Computed values

crystal  case  method  remark  result
amorphous indium gallium oxide with an atomic In:Ga ratio of 1:1  O atom (bonded to 3 In and 1 Ga; 3.01 Å from the defect) at an O vacancy (charge 0; the missing O was bonded to 1 In and 3 Ga; nearest metals In at 1.5 Å, Ga at 1.6 Å, Ga at 2.7 Å, Ga at 2.7 Å and Ga at 3.1 Å)  LAK on r2SCAN geometries  such values missed their lab check; a learned potential made the glass; includes a lasting rearrangement of the glass  ¹⁷O quadrupole coupling constant (C_Q) 4.10 MHz
hydrogen-containing amorphous carbon (36 at.% H, cell formula C96H54)  one H2 molecule, at one cell's lowest site, centred 2.67 Å from the nearest atom of the undisturbed glass, closest contact H to H 2.69 Å  rev-vdW-DF2 on r2SCAN+rVV10 geometries  not checked against measurements; the glass is a bond-switching model  gas insertion energy E_ins (w.r.t. the free gas, negative for binding) -0.18 eV
Ge on Se's site in free-standing monolayer 1T-PtSe2  -  HSE06  such values missed their lab check  E(0/-1) - E_VBM 1.45 eV; E_CBM - E(0/-1) 0.53 eV; vacuum-aligned ε(0/-1) -4.68 eV
clean Si(001)-(2×1) with a top layer of Sb  reaction Sn (adatom) + Sb (top layer) → Sn (top layer) + Sb (adatom) (an adatom's exchange into the top layer), 2.36 nm² cell  transition-state theory on HSE06-D3(BJ)//r2SCAN+rVV10  not checked against measurements; a spin crossing wasn't calculated; the path was followed in a higher electronic state  decadic logarithm of the kinetic constant for passing over the barrier, k in s⁻¹, at 400 °C 3.5; decadic logarithm of the kinetic constant for passing over the barrier, k in s⁻¹, at 600 °C 5.5; decadic logarithm of the kinetic constant for passing over the barrier, k in s⁻¹, at 800 °C 6.8; decadic logarithm of the kinetic constant for passing over the barrier, k in s⁻¹, at 1000 °C 7.7